Mo$_{17}$FeSi$_{36}$ (P4/mmm) / r2SCAN / atomic volume 13.3 Å³/atom
LaCuAs$_2$ (P4/nmm) / r²SCAN+rVV10 / atomic volume 20.6 Å³/atom
Ni4Ga2Ge5 (R-3m) / r2SCAN / atomic volume 14.6 Å³/atom
SrZr$_2$CN$_2$ (R-3m) / r2SCAN / atomic volume 14.0 Å³/atom
NaTa$_4$Sb$_2$ (I4/mmm) / r²SCAN+rVV10 / atomic volume 20.8 Å³/atom
LaRh (Cmcm) / r2SCAN / atomic volume 23.6 Å³/atom
BaReSbO$_7$ (R-3) / r2SCAN / atomic volume 15.6 Å³/atom
LaInPb$_6$ (Fm-3m) / r2SCAN / atomic volume 30.4 Å³/atom
BiB2AsO6 (P1) / r2SCAN / atomic volume 13.0 Å³/atom
Rb$_3$Li$_2$CuMg$_2$ZnTeS$_5$ (Imm2) / r²SCAN+rVV10 / atomic volume 23.3 Å³/atom
Nb3Fe3Al2 (C2/c) / r2SCAN / atomic volume 14.6 Å³/atom
In$_3$GaO$_6$ (R3) / r2SCAN / atomic volume 11.9 Å³/atom
Ni9IrPt2 (C2/m) / r2SCAN / atomic volume 11.8 Å³/atom
Ba$_2$(O$_2$)$_3$ (C2/m) / r2SCAN / atomic volume 16.3 Å³/atom
Mo$_2$Os$_2$Ir$_5$Pt (C2/m) / r2SCAN / atomic volume 14.4 Å³/atom
NbCu2Au15In2 (C2/m) / HSE06 / atomic volume 17.4 Å³/atom
Tl4SiCS6 (P-1) / r²SCAN+rVV10 / atomic volume 25.0 Å³/atom
Tl$_2$In$_2$SiS$_6$ (I4/mcm) / r²SCAN+rVV10 / atomic volume 25.9 Å³/atom
PtRhSe2ICl (P-1) / rev-vdW-DF2 / atomic volume 24.7 Å³/atom
Cr$_3$Nb$_9$S$_{16}$ (P-3m1) / r2SCAN / atomic volume 17.6 Å³/atom
NiPt$_2$GaSb$_2$ (P6$_3$/mmc) / r2SCAN / atomic volume 18.2 Å³/atom
Pd$_6$Ge$_2$Te (Pnma) / r²SCAN+rVV10 / atomic volume 16.2 Å³/atom
CuMg$_4$O$_5$ (Pnnm) / r²SCAN+U / atomic volume 9.4 Å³/atom
Mo3Ir3Si (P63/m) / r²SCAN+rVV10 / atomic volume 14.4 Å³/atom